Computed values

We ran DFT-r2SCAN on Pd4Cu4Zn [I4/mmm] and found that its mean Pd Bader volume is 15.6 Å^3, its mean Cu Bader volume is 11.4 Å^3 and its mean Zn Bader volume is 10.9 Å^3.
When Ru2ZnGe [Fm-3m] is calculated with DFT-r2SCAN, the mean Ru Bader volume is 15.5 Å^3, the mean Zn Bader volume is 10.0 Å^3 and the mean Ge Bader volume is 12.3 Å^3.
We ran DFT-r2SCAN on RbNb3O6(TeO3)2 [Pbcm] and found that its theoretical smallest same-k valence-to-conduction gap with SOC is 3.02 eV.
We ran DFT-r2SCAN on Na2BaMg(PO4)2 [P-3] and found that its ⟨q_Bader⟩(Na) is 0.89 e, its ⟨q_Bader⟩(Ba) is 1.65 e, its ⟨q_Bader⟩(Mg) is 1.79 e, its ⟨q_Bader⟩(P) is 3.87 e and its ⟨q_Bader⟩(O) is -1.62 e.
When Pd5Te8Se2 [Cm] is calculated with r2SCAN+rVV10, the n(Pd 4d) per atom summed over filled states is 9.1, the palladium 4d band centre (filled states only, Fermi level at zero) is -3.84 eV, the n(Te 5s) per atom summed over filled states is 1.9, the tellurium 5s band centre (filled states only, Fermi level at zero) is -11.71 eV, the n(Te 5p) per atom summed over filled states is 4.1 and the tellurium 5p band centre (filled states only, Fermi level at zero) is -3.54 eV.
When Ti5BSb3 [P63/mcm] is calculated with DFT-r2SCAN, the ε″ (interband, 3 eV) is 15 and the ε″ (interband, 5 eV) is 11.
We ran DFT-r2SCAN on BaMg6Tl2 [P4/mmm] and found that its bare intraband plasma frequency ħω_p is 5.11 eV, its lowest plasmon energy is 10.09 eV, its negative of the ratio of the real to the imaginary part of the permittivity at 633 nm is 0.83, its solar absorptance at zero transmittance is 28 %, its VLT (10 nm film) is 23 % and its bandwidth of hyperbolic dispersion is 0.00 eV.
When CuAmSe2 [P3m1] is calculated with DFT-r2SCAN, the V_zz(Cu) is -1.28 ×10²¹ V/m², the EFG asymmetry (Cu) is 0.00, the abs(C_Q) for Cu is 6.79 MHz and the highest nuclear quadrupole resonance frequency of copper is 3.39 MHz.